Crystal; System; Functional; Remark; Ca 2p core-level shift relative to the perfect crystal [eV]; Initial-state contribution to the Ca 2p core-level shift relative to the perfect crystal [eV]; ΔE_B(Ca 2p) due to final-state effects (vs. the pristine host) [eV]
cubic CaF2; interstitial H atom neighboring a missing Ca atom (H_i–v_Ca), charge -1, atom: Ca with 8 F at 2.25 to 2.41 Å, 3.8 Å from the defect; r²SCAN ΔSCF; such values missed their lab check, which had only other elements; -0.70; -0.70; 0.00